Formula, Space group, Case, Method, Remark, Energy of the lowest-lying plasmon mode for the most conducting or the mean polarization [eV]
LiPd2Sn, Fm-3m, -, "r²SCAN, for the best-conducting or the mean polarisation", above a zero of ε1 at 2.94 eV that is too damped to count, 12.49
rhombohedral K3C4S, R-3m, "wavelength: 1064, thickness: 10", "PBEsol, for the best-conducting or the mean polarisation", -, 1.66
tetragonal Zr15MgLi4N20, P4/m, -, "r²SCAN, for the best-conducting or the mean polarisation", -, 1.80
covellite copper(II) sulfide, -, -, "r²SCAN, for the best-conducting or the mean polarisation", -, 1.76
monoclinic IrTe2 (iridium ditelluride), P2/m, "wavelength: 1550, thickness: 10", "r²SCAN, for the best-conducting or the mean polarisation", above a zero of ε1 at 0.30 eV that is too damped to count, 20.37
tetragonal Ir2BaB2, I4/mmm, -, "r²SCAN, for the best-conducting or the mean polarisation", above a zero of ε1 at 1.08 eV that is too damped to count, 12.37
trigonal MgSb3Te2, P-3m1, -, "r²SCAN+rVV10, for the best-conducting or the mean polarisation", above a zero of ε1 at 0.68 eV that is too damped to count, 5.29
monoclinic Ge4Mo3N9, Pm, -, "r²SCAN, for the best-conducting or the mean polarisation", above a zero of ε1 at 0.79 eV that is too damped to count, 10.59